DFT results

Compound  System  Functional  Remark  Adsorption energy E_ads of the reactant (negative = exothermic) [eV]  Reaction energy from separated reactants to separated products [eV]  Energy of the separated products relative to the separated reactants for the best site identified [eV]  Energy of the adsorbed products relative to the separated reactants, prior to desorption [eV]  Gaseous product desorption energy [eV]
α-cristobalite SiO2(101) with 4.9 single silanols per nm²  reaction O-H* + AsCl3 → O-AsCl2* + HCl (first ligand exchange), 1.63 nm² cell  rev-vdW-DF2//r2SCAN+rVV10  not checked against measurements  -0.52  0.20  0.04  -0.10  0.30